Calculations on the (10-10) face of wurtzite indium monoarsenide (film 11.2 angstroms in thickness) with DFT (PBE) yield a VBM depth below vacuum of 4.8 eV. In experiments on InAs (F-43m), the ionisation energy is 5.3 eV (photoemission threshold).
With PBE+D3(BJ), we obtain for an ultrathin sheet of BiSbTe3 (P21/m, No. 11) (layer number N = 1) a VBM depth below vacuum of 5.1 eV.